Simulation summary

oxygen interstitial close to the amorphous Al2O3/amorphous In3GaZn2O8 interface, 2.7 Å into the amorphous In3GaZn2O8 from interface 1, bonded to 1 In + 1 O + 1 Zn at charge +1, bonded to 2 Ga + 1 In at charge -2
functional: HSE06
remark: one site in one model; a metastable level; the glass itself may hold the carrier; not converged with the cell's size; this method missed its lab check; includes rebonding
ε_vert(-1→-2) − E_VBM(a-In3GaZn2O8): 2.88 eV
reorganisation energy released in charge state -2 after vertical charge transition from -1: 1.93 eV
1D configuration coordinate offset ΔQ, charge states -1/-2: 14.7 amu^½ Å